First-principles data

formula & space group & case & functional & remark & γ_surf [J/m^2] \\
\hline
tetragonal Ga2GeTe & I-42d & (110) facet, 12.6 Å film & r2SCAN+rVV10 & doubtful: it includes the strain energy of another functional's geometry & 0.73 \\
Ca2MgNi2 & Immm & (100) surface, 6.2 Å film & PBEsol & - & 1.06 \\
W2Co3Ni3 & R32 & (10-10) surface, 7.7 Å film & WC & doubtful: it includes the strain energy of another functional's geometry & 3.30 \\
Ni3Au2CuSn6 & P-31m & (10-10) surface, 18.3 Å film & HSE06 & doubtful: it includes the strain energy of another functional's geometry & 1.07 \\
rhombohedral AlZr2C & R-3m & (11-20) facet, 8.2 Å film & PBEsol & - & 2.30 \\
tetragonal Ru2YbSi2 & I4/mmm & (100) facet, 8.3 Å film & PET-OMat-S (machine-learned potential) & - & 2.21 \\
rhombohedral Ni2Y2Se & R-3m & (10-11) facet, 13.4 Å film & LDA & doubtful: it includes the strain energy of another functional's geometry & 1.74 \\
rhombohedral Al2GaNi4Y & R-3m & (10-10) facet, 5.8 Å film & HSE06 & doubtful: it includes the strain energy of another functional's geometry & 1.82 \\
orthorhombic Au2ScSi & Cmcm & (001) facet, 13.9 Å film & HSE06 & doubtful: it includes the strain energy of another functional's geometry & 1.53 \\
tetragonal OsThSi3 & I4mm & (100) facet, 8.4 Å film & MS-PBEl & doubtful: it includes the strain energy of another functional's geometry & 1.59 \\
Y2ZrZn3 & P-3m1 & (10-10) surface, 16.8 Å film & HSE06 & doubtful: it includes the strain energy of another functional's geometry & 1.35 \\
scheelite-type BiLiF4 & - & (101) facet, 14.3 Å film & LDA & doubtful: it includes the strain energy of another functional's geometry & 1.02 \\